First-principles data

1. brucite magnesium hydroxide: HSE06+D3 calculated minimum vertical gap between the valence and conduction bands 6.56 eV, crystallographic density Dx 2.51 g/cm^3, decomposition energy (negative if stable) -5 meV per atom; vs measured: density = 2.4 g/cm³ (brucite)
2. KTaN2 (P4/nmm): r2SCAN E_f -1.02 eV per atom
3. Sc2Ir5GeB2 (P4/mbm): PBE atomic volume 13.6 Å^3/atom
4. Cs2Zn3Se4 (Ibam): r2SCAN crystallographic density Dx 4.97 g/cm^3, decomposition energy (negative if stable) -36 meV per atom, atomisation energy per atom 2.87 eV per atom